At the DFT (PBEsol) level, the (0001) Mo3TlTe3 surface (space group P63/m) (4.6 Å film) shows a work function of 4.55 eV.

According to DFT (PBE), the (100) ordered W0.5Mo0.5N surface (space group Imm2) (5.7 Å film) has a work function of 4.43 eV.

According to DFT (r2SCAN), a film with its surfaces parallel to the (0001) planes of ruthenium (Ru) (about 9 Å thick, with Mo for the outermost Ru) has a work function of 5.04 eV.

According to DFT (PBEsol), a (101) slab of dicobalt boride (Co2B) (space group I4/mcm) (8.0 Å film) has a work function of 4.82 eV.

At the DFT (PBE) level, the (100) surface of Ni2Au (space group C2/m) (13.1 Å film) shows a work function of 5.12 eV.

According to DFT (PBE), the (100) TiMo surface (space group Cmmm) (6.4 Å film) has a work function of 3.62 eV.

According to DFT (PBEsol), the (110) zinc-blende gallium bismuthide surface (13.4 Å film) has a work function of 4.12 eV.

At the DFT (PBE) level, the (001) Zr3CN2 surface (space group I4/mmm) (7.0 Å film) shows a work function of 2.38 eV.